Compound & System & Theory & Remark & Bader charge of H [e] \\
\hline
H_O in low-density a-InGaZnO$_4$ (5.24 g/cm³) & charge: 0, H–Zn bond: 1.68 Å, H–Ga bond: 1.69 Å, nearest O to H: 2.33 Å & r2SCAN & a learned potential made the glass & -0.44 \\